Calculated properties

A surface Al atom (bonded to 4 N, and to Ga of the adsorbate; 1.0 Å below the adsorbate-free surface's top heavy atom) beside reacted GaEt3 (split into C4H10Ga (on Al and N) and C2H5 (on Al)) on clean (10-10) surface of AlN (adsorbate coverage of 1.08 per nm²) was studied in HSE06 ΔSCF on r2SCAN+rVV10 geometries (remark: its lab check passed, but had no case like this; other products may be lower), where its aluminum 2p3/2 core-electron binding energy shift (ΔCEBE) from the same level in the substrate equals 0.24 eV.
Randomly placed Ag atoms on Co sites in CoSi2 (Fm-3m) (2.9 per 100 lattice sites, or 9% of the Co sites) was studied in r2SCAN on PBEsol geometries, where its approximate Co share of the projected DOS at the Fermi level equals 74 %, its approximate Si share of the projected DOS at the Fermi level equals 23 % and its approximate Ag share of the projected DOS at the Fermi level equals 3 %.